Calculated properties

ordered Ga$_{0.5}$Al$_{0.5}$N (R3m), under biaxial strain of +0.8% in the (0001) plane by PET-MAD-S 1.6 (machine-learned potential) → V/N 11.1 Å³ per atom
C$_{3}$HfZr$_{2}$ (P$\bar{3}$m1) by DFT (PBEsol) → ρ$_{calc}$ 8.752 g/cm3, avg. NN distance r$_{NN}$ 2.320 Å, lattice parameter a 3.287 Å, length of lattice vector c 8.049 Å, average of the 6 shortest interatomic distances from the Zr site 2.331 Å
zinc-blende BP, uniaxial strain ∥ [111]: +1% by GW (G0W0@PBE) → calculated electronic band gap 1.90 eV; vs measured: unstrained BP (F-43m): band gap 2.0 eV (298 K)
zinc-blende ZnSe (F-43m) by DFT (PBEsol) → K$_{0}$ 66 GPa; vs measured: bulk modulus 62.4 GPa (zincblende)